First-principles data

According to DFT-HSE06, Ag substituting for Hg in EuHgSnS4 (space group Ama2) (1 in 4) has an electronic density of states near the Fermi level (within about 0.4 eV) of 0.215 states/eV per atom, a spin polarisation near the Fermi level of 92.27 %, a net spin magnetisation per cell of 27 μB and a maximum local spin moment of 6.770 μB.
At the optPBE-vdW level, V_Sb[0] (site 3 of 7) in In₃Ga₄Sb₇ (indium gallium antimonide) (space group P1) (28-atom cell, from the pure elements) (remark: doubtful: it includes the strain energy of another functional's geometry) shows a defect formation energy of 1.16 eV.
At the DFT (LDA) level, the Mo-Ni-Cu compound MoNi₂Cu (space group P4/mmm) shows an electronic density of states near the Fermi level (within about 0.4 eV) of 0.813 states/eV per atom.
According to DFT-HSE06, Ta_Hf in La-Hf-Bi compound La₃HfBi₅ (space group P6₃/mcm) (1 in 4) has an energy of substitution of 1.42 eV.
According to DFT-r2SCAN, Al substituting for Zn in La6ZnBi2 (space group P-62m) (25% Al) has an electronic density of states near the Fermi level (within about 0.4 eV) of 1.204 states/eV per atom.
According to DFT-r2SCAN, V_S[0] (site 3 of 6) in Zn₇S₆Te (space group R3m) (42-atom cell) has a mean outward displacement of first-shell atoms from the defect site of -0.224 angstrom and a greatest distance moved by any host atom of 0.567 angstrom.
According to r2SCAN+rVV10, a neutral Pd vacancy in a sheet of PdCl2 (36-atom cell, Pd-rich) (remark: doubtful: it includes the strain energy of another functional's geometry) has a defect formation energy of 2.13 eV.
According to DFT (LDA), the Y-Zr-Ru compound YZr₄Ru₅ (space group P4/mmm) has an electronic density of states near the Fermi level (within about 0.2 eV) of 0.296 states/eV per atom.
At the DFT-HSE06 level, the (100) surface of CaY2Zn2 (space group P4/mbm) (12.3 Å film) (remark: doubtful: it includes the strain energy of another functional's geometry) shows a surface energy per unit area of 0.98 J/m^2.
According to DFT-r2SCAN, a neutral Li interstitial in Sr2ScSbO6 (space group C2/m) (30-atom cell) has a computed max. energy gap near E_F of 4.222 eV and a computed ε(lowest unoccupied) − ε(highest occupied) of 0.000 eV.
According to GLLB-SC, Y₅ScN₆ (yttrium scandium nitride) (space group C2/m) (remark: doubtful) has a m_e* of 0.29 mₑ.
At the DFT-r2SCAN level, V_P[0] (next to 2 Al and 2 In) in In₄AlP₃As₂ (space group Imm2) (30-atom cell) shows a mean outward displacement of first-shell atoms from the defect site of -0.088 angstrom and a greatest distance moved by any host atom of 0.493 angstrom.
At the DFT-HSE06 level, the (11-20) surface of PbSnPo2 (space group R-3m) (9.2 Å film) shows a computed minimum direct band gap of 0.810 eV.
At the optB88-vdW level, a (100)-oriented surface of Sr-Mg-Zn-Ga compound SrMgZnGa₂ (space group I-4m2) (4.4 Å film) (remark: doubtful) shows an electronic density of states near the Fermi level (within about 0.2 eV) of 0.471 states/eV per atom.
At the HSEsol+SOC level, the (001) surface of Ca2BiF (space group P4/nmm) (8.8 Å film) shows a computed E_g of 0.96 eV.
At the SOGGA level, Li_Na (next to 4 As, 5 Na and 3 Tl) in Na₂TlAs (sodium thallium arsenide) (space group P2₁/m) (1 in 24) (remark: doubtful: it includes the strain energy of another functional's geometry) shows an energy of substitution of -0.25 eV.
At the optB86b-vdW+U level, a (11-20)-oriented surface of FrCrSe₂ (francium chromium selenide) (space group R-3m) (7.7 Å film) shows a maximum local spin moment of 3.541 μB.
According to WC, a (100)-oriented surface of Mg-In-Ga compound MgIn₂Ga₂ (space group P4/mbm) (7.2 Å film) has a computed E_g of 0.00 eV.
At the HISS level, the Zr₂TiGeO₈ (100) surface (space group Imm2) (9.9 Å film) shows an electron affinity (EA) of 4.57 eV.
According to DFT-r2SCAN, the (001) surface of ScPtAg (space group P4/nmm) (8.7 Å film) has an average nearest-neighbor distance ⟨d_NN⟩ of 2.732 angstrom, a z_max − z_min of the slab's atomic positions of 6.933 angstrom and a smallest interatomic separation of 2.707 angstrom.
According to r2SCAN+rVV10, TaMo₂WSe₈ (tantalum molybdenum tungsten selenide) (space group Pmm2) (remark: doubtful: it includes the strain energy of another functional's geometry) has a ΔE_f of -0.75 eV atom⁻¹.
At the DFT-r2SCAN level, a (100)-oriented surface of AuSn₄Sb₂ (gold tin antimonide) (space group C2/m) (17.8 Å film) shows a computed E_g of 0.00 eV.
According to DFT (LDA), Sc₄TlIn₃Se₈ (scandium thallium indium selenide) (space group R-3m) (remark: doubtful: it includes the strain energy of another functional's geometry) has an energy relative to the composition-weighted average of ScInSe₂ and ScTlSe₂ in their R-3m forms of 0.450 meV per atom.
According to DFT-r2SCAN, Ba₃SrIn₂Ga₂O₁₀ (space group P1) (remark: doubtful) has a direction-averaged hole mass m_h (harmonic mean) of 0.715 mₑ.
At the DFT-HSE06 level, V_Ge[0] in LaMnGe (lanthanum manganese germanide) (space group P4/nmm) (24-atom cell) (remark: doubtful: the result may owe much to the strain of another method's geometry) shows an electronic density of states near the Fermi level (within about 0.4 eV) of 0.439 states/eV per atom and a spin polarisation near the Fermi level of -51.87 %.
At the rVV10 level, a sheet of MgS2C2O6F6 (space group R-3) (1 layer) shows an IP of 8.09 eV.
At the optPBE-vdW level, a (111)-oriented surface of Rb₂ReBr₆ (rubidium rhenium bromide) (space group Fm-3m) (12.1 Å film) (remark: not the ground state) shows a maximum local spin moment of 2.345 μB.
According to DFT-PBEsol, Zn₅S₂SeTe₂ (space group I-4m2) has a Debye temperature from elastic wave velocities of 270.9 K.
According to PBEsol+SOC, the (010) surface of VPd5 (space group Cmmm) (5.7 Å film) has a work function Φ of 4.71 eV.
According to rVV10, NbWS₃Se (space group Pm) has a frequency of the lowest Γ-point optical mode (negative values denote imaginary frequencies) of 122.9 cm-1.
According to r2SCAN+SOC, a (110)-oriented surface of Ta-Mo compound Ta₅Mo₃ (space group P4/mmm) (11.4 Å film) (remark: doubtful: it includes the strain energy of another functional's geometry) has a surface energy per unit area of 2.75 J/m^2.
At the DFT-r2SCAN level, H substituting for O (site 2 of 3) in BaSrAl4O8 (space group Imm2) (6.25% H) shows a net spin magnetisation per cell of 1 μB and a maximum local spin moment of 0.065 μB.